Crystal	Space group	Case	Functional	Cleaving energy [J/m²]
Pd1 S6 Ta2	C2/m	two-dimensional structure, 2 ML	PBE+D3(BJ)	0.54